Calculated properties

monoclinic O2Zr, silicon–yttrium complex (Si_Zr–Y_Zr), charge 0, spin 1/2, about C1 symmetry, nucleus: Zr with 7 O at 2.05 to 2.22 Å, 2.19 Å from the atom with the most spin / DD-PBE0 on HSE06 geometries (remark: a lower, rearranged state exists; the isotropic part lacks core polarization) / axial ⁹¹Zr hyperfine coupling b (A∥ = a + 2b): -0.89 MHz